DFT results

compound	symmetry	case	functional	remark	DOS near EF (about ±0.2 eV) [states/eV per atom]
hafnium zirconium silicide (HfZr3Si4)	Pmmm, no. 47	keeping the HfTi3Si4 lattice	PBE	-	0.385
InBP2	P-6m2	-	LDA	doubtful	0.160